Relaxed structures from a DFT study of the etch step (*O)Si(CH3)3 + HF(g) + HF(g) → (*O)SiF(CH3)2 + CH4(g) + HF(g) (HF replacing CH3, with a second HF as the proton's relay) on α-cristobalite SiO2(101) with 2.4 OSiMe3 and 2.4 OH per nm²

They can include metastable forms and reference structures, such as a clean host or a free molecule. Learned potentials proposed many of the starting structures, and made any amorphous part.

A slab (C12F2H50O64Si36), relaxed in r2SCAN+rVV10 with the first 40 atoms held:
164
Lattice="12.8567 0 0 -2.0524 12.6918 0 0 0 27.5" pbc="T T F"
H 7.08 2.814 6
H 3.353 5.987 6
H -0.375 9.16 6
H 8.755 12.333 6
H 1.73 0.184 6.474
H 10.859 3.357 6.474
H 7.132 6.53 6.474
H 3.405 9.703 6.474
O 5.86 1.102 7.332
O 2.133 4.275 7.332
O 11.262 7.448 7.332
O 7.535 10.621 7.332
Si 6.589 2.542 7.355
Si 2.862 5.715 7.355
Si -0.866 8.888 7.355
Si 8.264 12.061 7.355
Si 2.254 0.295 7.843
O 9.267 0.518 7.773
Si 11.383 3.467 7.843
O 5.539 3.691 7.773
Si 7.656 6.64 7.843
O 1.812 6.864 7.773
Si 3.929 9.813 7.843
O 10.941 10.037 7.773
O 0 2.816 7.898
O 9.129 5.989 7.898
O 5.402 9.162 7.898
O 1.675 12.335 7.898
Si 5.232 0.017 8.345
O 2.383 1.84 8.29
Si 1.505 3.19 8.345
O 11.512 5.013 8.29
Si 10.634 6.363 8.345
O 7.785 8.186 8.29
Si 6.907 9.536 8.345
O 4.058 11.358 8.29
O 7.806 2.577 8.414
O 4.078 5.75 8.414
O 0.351 8.923 8.414
O 9.481 12.096 8.414
Si 9.109 1.724 8.837
Si 5.376 4.893 8.848
Si 1.648 8.067 8.835
Si 10.777 11.232 8.846
O 10.41 2.677 8.865
O 6.68 5.848 8.865
O 2.953 9.021 8.867
O -0.775 12.188 8.867
O 5.261 0.634 9.838
O 1.52 3.809 9.843
O 10.699 7.017 9.818
O 6.915 10.144 9.855
O 8.937 1.127 10.323
O 5.182 4.305 10.336
O 1.431 7.461 10.309
O 10.566 10.591 10.312
O 9.502 5.184 11.213
Si 4.745 0.289 11.327
O 0.39 2.005 11.349
Si 10.201 6.639 11.303
O 5.747 8.336 11.338
O 1.987 11.526 11.297
Si 1.065 3.47 11.361
Si 6.453 9.784 11.363
O 3.59 6.905 11.737
O 11.084 0.616 11.824
Si 9.613 1.259 11.783
O 3.687 1.39 11.821
O 7.34 3.781 11.784
Si 5.844 4.385 11.81
Si 2.115 7.553 11.764
O 9.108 7.722 11.79
O -0.153 10.039 11.798
Si -1.638 10.684 11.788
O -0.009 4.554 11.887
O 5.385 10.876 11.918
O 2.259 9.096 12.249
O -1.468 12.224 12.22
O 6.005 0.318 12.343
Si 12.595 0.906 12.34
O 9.701 2.787 12.285
Si 8.841 4.15 12.267
O 5.945 5.914 12.339
O 11.432 6.683 12.34
Si 5.052 7.261 12.331
Si 1.336 10.42 12.276
O 2.338 3.55 12.353
O 7.695 9.828 12.393
O 8.644 0.424 12.77
O 4.934 3.516 12.814
O 1.185 6.754 12.795
O 10.282 9.875 12.823
Si 5.268 12.213 12.808
Si 3.575 2.636 12.851
Si -0.147 5.834 12.865
Si 8.966 8.934 12.852
O 8.892 4.75 13.772
O 1.283 10.996 13.814
O 12.619 1.4 13.875
H 8.458 5.592 13.941
O 4.998 7.782 13.86
H 4.433 8.523 14.12
O 3.343 2.09 14.339
O 8.752 8.32 14.317
H 0.363 0.89 14.441
O -0.33 5.443 14.409
H 2.01 10.674 14.378
O 5.102 11.862 14.407
H 7.644 2.359 14.493
H -0.044 8.519 14.536
H 0.158 11.844 14.607
H 4.219 10.779 14.744
H 11.113 8.223 14.886
F 3.572 10.036 14.894
H 6.015 1.882 14.977
H 6.395 9.815 14.974
H 9.979 1.029 15.241
H 3.772 5.017 15.24
H 6.687 6.196 15.247
F -0.493 12.291 15.15
C 7.06 1.895 15.29
C -0.738 8.145 15.294
H 7.921 11.964 15.324
H 0.81 3.458 15.501
H 2.17 6.854 15.638
Si 7.689 0.192 15.681
H 5.181 4.082 15.729
C 9.55 0.175 15.768
Si -0.254 6.409 15.767
Si 8.047 8.188 15.815
Si 3.16 2.687 15.881
C 4.132 4.278 15.961
C 7.406 6.454 16.03
C 6.655 9.411 15.951
H 8.186 5.692 16.067
H 7.144 2.544 16.166
H -0.669 8.819 16.152
C 1.354 2.897 16.263
H 0.882 1.918 16.364
C 1.485 6.511 16.418
H 5.756 8.955 16.372
H 10.453 5.531 16.611
H 6.954 10.24 16.592
H 9.886 0.221 16.808
H 3.477 0.443 16.84
H 1.858 5.564 16.802
H 9.729 9.595 16.943
H 4.087 4.737 16.951
C 11.472 5.591 16.997
H 6.86 6.404 16.977
H 3.774 11.974 17.045
C 3.853 1.441 17.075
H 4.941 1.418 17.067
C 9.296 8.609 17.127
H 1.236 3.41 17.221
H 11.813 4.568 17.174
H 1.523 7.243 17.231
H 10.11 7.891 17.202
C 4.834 12.18 17.204
H 5.307 11.256 17.531
H 6.957 0.209 18.024
H 11.45 6.11 17.958
H 3.534 1.682 18.093
H 8.788 8.645 18.095

A slab (C12H48O64Si36), relaxed in r2SCAN+rVV10 with the first 40 atoms held:
160
Lattice="12.8567 0 0 -2.0524 12.6918 0 0 0 27.5" pbc="T T F"
H 7.08 2.814 6
H 3.353 5.987 6
H -0.375 9.16 6
H 8.755 12.333 6
H 1.73 0.184 6.474
H 10.859 3.357 6.474
H 7.132 6.53 6.474
H 3.405 9.703 6.474
O 5.86 1.102 7.332
O 2.133 4.275 7.332
O 11.262 7.448 7.332
O 7.535 10.621 7.332
Si 6.589 2.542 7.355
Si 2.862 5.715 7.355
Si -0.866 8.888 7.355
Si 8.264 12.061 7.355
Si 2.254 0.295 7.843
O 9.267 0.518 7.773
Si 11.383 3.467 7.843
O 5.539 3.691 7.773
Si 7.656 6.64 7.843
O 1.812 6.864 7.773
Si 3.929 9.813 7.843
O 10.941 10.037 7.773
O 0 2.816 7.898
O 9.129 5.989 7.898
O 5.402 9.162 7.898
O 1.675 12.335 7.898
Si 5.232 0.017 8.345
O 2.383 1.84 8.29
Si 1.505 3.19 8.345
O 11.512 5.013 8.29
Si 10.634 6.363 8.345
O 7.785 8.186 8.29
Si 6.907 9.536 8.345
O 4.058 11.358 8.29
O 7.806 2.577 8.414
O 4.078 5.75 8.414
O 0.351 8.923 8.414
O 9.481 12.096 8.414
Si 9.104 1.722 8.838
Si 5.376 4.892 8.846
Si 1.648 8.068 8.835
O 10.41 2.673 8.866
O 6.681 5.846 8.866
O 2.955 9.017 8.866
Si 10.781 11.233 8.856
O -0.775 12.193 8.865
O 5.263 0.646 9.83
O 1.521 3.805 9.845
O 10.684 7.006 9.825
O 6.926 10.155 9.847
O 8.893 1.122 10.316
O 5.17 4.306 10.336
O 1.424 7.466 10.31
O 10.618 10.618 10.342
O 9.506 5.161 11.23
Si 4.748 0.276 11.311
O 0.398 1.983 11.349
Si 10.191 6.624 11.312
O 5.754 8.317 11.28
Si 6.44 9.779 11.341
O 2.005 11.508 11.267
Si 1.056 3.457 11.354
O 3.584 6.903 11.726
O 11.041 0.587 11.767
Si 9.562 1.222 11.781
O 3.681 1.375 11.805
O 7.325 3.778 11.781
Si 5.831 4.376 11.809
Si 2.111 7.56 11.763
O 9.094 7.698 11.812
Si -1.637 10.71 11.847
O -0.017 4.538 11.885
O -0.144 10.088 11.926
O 5.351 10.845 11.889
O 5.994 0.306 12.337
Si 12.517 0.925 12.329
O 9.665 2.748 12.292
Si 8.83 4.124 12.274
O 5.926 5.903 12.35
O 11.431 6.674 12.34
Si 5.056 7.261 12.287
O 2.262 9.095 12.256
Si 1.375 10.453 12.326
O -1.536 12.248 12.32
O 2.317 3.526 12.365
O 7.671 9.811 12.385
O 8.621 0.366 12.768
Si 3.569 2.615 12.835
O 4.918 3.506 12.812
O 1.186 6.742 12.789
O 10.259 9.862 12.83
Si 5.232 12.159 12.827
Si -0.147 5.826 12.855
Si 8.942 8.926 12.858
O 12.333 1.508 13.826
O 8.876 4.721 13.781
O 5.016 7.832 13.809
O 1.397 11.056 13.834
H 8.416 5.548 13.949
H 4.626 8.699 13.955
H 2.227 11.397 14.179
H 0.229 1.855 14.309
O 3.32 2.065 14.326
O 8.705 8.332 14.329
O -0.322 5.418 14.399
O 5.011 11.766 14.379
H 7.561 2.228 14.587
H -0.058 8.506 14.565
H 11.092 8.193 14.872
H 5.908 1.796 15.018
H 6.337 9.86 15.101
H 6.666 6.15 15.219
H 3.751 4.998 15.264
C -0.767 8.114 15.299
H 9.812 0.895 15.421
C 6.944 1.762 15.359
H 0.8 3.521 15.443
H 7.78 11.831 15.445
Si 7.513 0.019 15.696
H 2.134 6.834 15.717
H 5.15 4.046 15.753
Si -0.292 6.376 15.765
Si 7.998 8.151 15.817
C 9.371 0.017 15.899
Si 3.126 2.667 15.861
C 4.1 4.248 15.978
H 8.167 5.644 16.033
C 7.384 6.403 16.005
C 6.566 9.321 16.019
H 0.807 1.905 16.206
C 1.301 2.882 16.175
H -0.72 8.773 16.17
H 7.03 2.382 16.256
H 5.665 8.785 16.324
C 1.429 6.47 16.469
H 10.393 5.501 16.551
H 3.335 0.414 16.84
H 1.798 5.518 16.845
H 6.8 10.06 16.785
H 9.654 0.033 16.955
H 4.048 4.691 16.975
C 11.405 5.541 16.957
H 6.839 6.337 16.952
H 9.644 9.568 16.991
H 3.513 11.845 16.955
H 4.822 1.336 17.101
C 3.736 1.403 17.078
H 11.73 4.51 17.116
C 9.245 8.56 17.137
H 1.137 3.331 17.158
H 10.082 7.867 17.172
C 4.575 11.981 17.164
H 1.437 7.182 17.298
H 4.984 11.01 17.443
H 11.37 6.038 17.929
H 4.657 12.64 18.032
H 3.397 1.661 18.085
H 8.747 8.539 18.111
